Calculated properties

La2Cu3Zn4Al in P-4m2; DFT (r2SCAN); La 5d partial density of states at the Fermi level per eV per La atom 1.42; La 4f partial density of states at the Fermi level per eV per La atom 0.13; Cu 3d partial density of states at the Fermi level per eV per Cu atom 0.11; Zn 3d partial density of states at the Fermi level per eV per Zn atom 0.012; Al 3p partial density of states at the Fermi level per eV per Al atom 0.73
C7H5NO5 in P-1; r²SCAN+rVV10; 2p orbital population per C atom (occupied states) 2.6; centroid of the occupied C 2p PDOS (E_VBM = 0) -4.95 eV; 1s orbital population per H atom (occupied states) 0.6; centroid of the occupied H 1s PDOS (E_VBM = 0) -6.37 eV; 2p orbital population per O atom (occupied states) 4.5; centroid of the occupied O 2p PDOS (E_VBM = 0) -3.93 eV